{"compound": "tungsten (W)", "space_group": "Im3̄m", "system": "Au substituting for W at the (112) coherent twin boundary", "method": "RPBE on r2SCAN geometries", "remark": "not checked against measurements", "segregation energy (on the site nearest the fault plane, negative if bound) [eV]": -0.435, "segregation energy (on the lowest site near the fault, negative if bound) [eV]": -0.707}
{"compound": "gallium(III) nitride (GaN)", "space_group": "P6₃mc", "system": "Sb_Ga at the inversion domain boundary with the IDB* structure on the (101̄0) plane, q = 0", "method": "PBEsol on r2SCAN geometries", "remark": "not checked against measurements", "segregation energy (on the site nearest the fault plane, negative if bound) [eV]": -0.492}
{"compound": "single Sb-for-Si substitution in the terminating Si plane of IrSi(011)", "system": "b < a < c setting", "method": "r2SCAN+rVV10 on rescaled rev-vdW-DF2 geometries", "remark": "the same calculation in rev-vdW-DF2 missed its lab check on pure metals; reference state: a whole plane shifted sideways, so it may depend on the slab's size", "segregation energy (from the like site 4.5 Å deep, negative if this site is favored) [eV]": -1.69}
{"compound": "scandium trialuminide (Al₃Sc)", "space_group": "Pm3̄m", "system": "Hf substituting for Al at the (111) coherent twin boundary", "method": "RPBE on r2SCAN geometries", "remark": "not checked against measurements", "segregation energy (on the site nearest the fault plane, negative if bound) [eV]": 0.046, "segregation energy (on the lowest site near the fault, negative if bound) [eV]": -0.081}
{"compound": "osmium (Os)", "space_group": "P6₃/mmc", "system": "W substituting for Os at the I2 intrinsic stacking fault on (0001)", "method": "r²SCAN", "remark": "not checked against measurements; the reference site may not be converged", "segregation energy (on the site nearest the fault plane, negative if bound) [eV]": -0.059}
{"compound": "copper (Cu)", "space_group": "Fm3̄m", "system": "tellurium on the copper sublattice at the γus configuration for (110) slip by 1/2[11̄0]", "method": "RPBE on r2SCAN geometries", "remark": "not checked against measurements", "segregation energy (on the site nearest the fault plane, negative if bound) [eV]": -0.359}
{"compound": "Sn in place of one Ni atom 0.7 Å below the Ni-terminated δ-Ni2Si(100) surface", "system": "axes b < a < c, Sn relaxes off the site", "method": "rev-vdW-DF2", "remark": "this method missed its lab check on pure metals; reference state: a host atom moved far off its site", "segregation energy (from the like site 3.8 Å deep, negative if this site is favored) [eV]": -2.51}
{"compound": "In_Co in CoSi(100) (Co/Si-terminated, site depth 3.0 Å)", "method": "r2SCAN+rVV10 on rescaled rev-vdW-DF2 geometries", "remark": "the same calculation in rev-vdW-DF2 missed its lab check on pure metals; the slab may have a lower magnetic state; metastable, as a structure with a displaced host atom lies over 1 eV lower", "segregation energy (from the like site 4.3 Å deep, negative if this site is favored) [eV]": -0.71}
{"compound": "silicon (Si)", "space_group": "Fd3̄m", "system": "Se substituting for Si at the (111) coherent twin boundary, q = 0", "method": "PBEsol on rescaled r2SCAN geometries (VASP)", "remark": "not checked against measurements", "segregation energy (on the site nearest the fault plane, negative if bound) [eV]": 0.025, "segregation energy (on the lowest site near the fault, negative if bound) [eV]": -0.124}
{"compound": "germanium (Ge)", "space_group": "Fd3̄m", "system": "Bi substituting for Ge at the (111) coherent twin boundary, charge state 0, with its electron or hole retained, as under heavy doping", "method": "HSE06 on r2SCAN geometries (VASP)", "remark": "not checked against measurements; the cell has little or no gap", "segregation energy (on the site nearest the fault plane, negative if bound) [eV]": -0.069}
{"compound": "ZnTe", "space_group": "F-43m", "system": "As on Te's site at the intrinsic stacking fault on (111), charge -1", "method": "PBEsol on r2SCAN geometries", "remark": "not checked against measurements", "segregation energy (on the site nearest the fault plane, negative if bound, from the side of the polar fault on which the guest's energy is lower) [eV]": 0.042, "segregation energy (on the lowest site near the fault, negative if bound, from the side of the polar fault on which the guest's energy is lower) [eV]": 0.023}
{"compound": "titanium disilicide (TiSi₂)", "space_group": "Fddd", "system": "Pd substituting for Ti at the (001) stacking fault, 1/4[110] translation, with b the shortest axis and c the longest", "method": "r²SCAN", "remark": "not checked against measurements", "segregation energy (on the site nearest the fault plane, negative if bound) [eV]": -0.228}
{"compound": "Rh", "space_group": "Fm-3m", "system": "As on Rh's site at the coherent twin boundary on (111)", "method": "RPBE on r2SCAN geometries", "remark": "not checked against measurements", "segregation energy (on the site nearest the fault plane, negative if bound) [eV]": -0.067}
{"compound": "elemental silver (Ag)", "space_group": "Fm3̄m", "system": "Hf_Ag at the ISF on the (111) plane", "method": "PBEsol on rescaled r2SCAN geometries (VASP)", "remark": "not checked against measurements", "segregation energy (on the site nearest the fault plane, negative if bound) [eV]": 0.025, "segregation energy (on the lowest site near the fault, negative if bound) [eV]": 0.002}
{"compound": "aluminum (Al)", "space_group": "Fm3̄m", "system": "beryllium on the aluminum sublattice at the γus configuration for (111) slip by 1/6[112̄]", "method": "PBEsol on r2SCAN geometries", "remark": "not checked against measurements", "segregation energy (on the site nearest the fault plane, negative if bound) [eV]": 0.019, "segregation energy (on the lowest site near the fault, negative if bound) [eV]": -0.010}
{"compound": "ruthenium metal (Ru)", "space_group": "Fm3̄m", "system": "Hf_Ru at the ISF on the (111) plane", "method": "PBEsol on rescaled r2SCAN geometries (VASP)", "remark": "not checked against measurements", "segregation energy (on the site nearest the fault plane, negative if bound) [eV]": 0.450, "segregation energy (on the lowest site near the fault, negative if bound) [eV]": -0.089}
{"compound": "zinc(II) oxide (ZnO)", "space_group": "P6₃mc", "system": "Cu substituting for Zn at the I2 intrinsic stacking fault on (0001), q = -1", "method": "HSE06 on r2SCAN geometries", "remark": "not checked against measurements; the cell has little or no gap; the charge may not stay on the guest", "segregation energy (on the site nearest the fault plane, negative if bound, from the side of the polar fault on which the guest's energy is lower) [eV]": -0.045, "segregation energy (on the lowest site near the fault, negative if bound, from the side of the polar fault on which the guest's energy is lower) [eV]": -0.104}
{"compound": "indium(III) nitride (InN)", "space_group": "P6₃mc", "system": "B substituting for In at the I2 intrinsic stacking fault on (0001), q = 0", "method": "HSE06 on r2SCAN geometries", "remark": "not checked against measurements; a lower structure may be missing", "segregation energy (on the site nearest the fault plane, negative if bound) [eV]": 0.134, "segregation energy (on the lowest site near the fault, negative if bound) [eV]": -0.007}
{"compound": "nickel monoaluminide (NiAl)", "space_group": "Pm3̄m", "system": "Sc substituting for Al at the (110) antiphase boundary, fault vector 1/2[11̄1], slid laterally off the ideal configuration", "method": "PBEsol on r2SCAN geometries", "remark": "not checked against measurements", "segregation energy (on the site nearest the fault plane, negative if bound) [eV]": -0.117}
{"compound": "CdTe", "space_group": "F-43m", "system": "As on Te's site at the intrinsic stacking fault on (111), charge -1", "method": "PBEsol on r2SCAN geometries", "remark": "not checked against measurements", "segregation energy (on the site nearest the fault plane, negative if bound, from the side of the polar fault on which the guest's energy is lower) [eV]": 0.028, "segregation energy (on the lowest site near the fault, negative if bound, from the side of the polar fault on which the guest's energy is lower) [eV]": 0.009}
{"compound": "gold (Au)", "space_group": "Fm3̄m", "system": "Nb substituting for Au at the (111) coherent twin boundary", "method": "r²SCAN", "remark": "not checked against measurements", "segregation energy (on the site nearest the fault plane, negative if bound) [eV]": 0.083, "segregation energy (on the lowest site near the fault, negative if bound) [eV]": 0.023}
{"compound": "InP", "space_group": "F-43m", "system": "Ge on P's site at the intrinsic stacking fault on (111), charge -1", "method": "r2SCAN (VASP)", "remark": "not checked against measurements; uncertain by about 0.005 eV from the potential step across the fault", "segregation energy (on the site nearest the fault plane, negative if bound, from the side of the polar fault on which the guest's energy is lower) [eV]": 0.028, "segregation energy (on the lowest site near the fault, negative if bound, from the side of the polar fault on which the guest's energy is lower) [eV]": 0.008}
{"compound": "Ta", "space_group": "Im-3m", "system": "Sb on Ta's site at the coherent twin boundary on (112), after sliding sideways from the ideal structure", "method": "r²SCAN", "remark": "not checked against measurements; the reference site may not be converged", "segregation energy (on the site nearest the fault plane, negative if bound) [eV]": -0.100}
{"compound": "boron arsenide (BAs)", "space_group": "F4̄3m", "system": "V_As at the coherent (111) twin interface, ortho-twin, in the +1 charge state", "method": "HSE06 on r2SCAN geometries (VASP)", "remark": "not checked against measurements; uncertain by about 0.005 eV from the potential step across the fault", "segregation energy (on the site nearest the fault plane, negative if bound, from the side of the polar fault on which the guest's energy is lower) [eV]": 0.080, "segregation energy (on the lowest site near the fault, negative if bound, from the side of the polar fault on which the guest's energy is lower) [eV]": 0.005}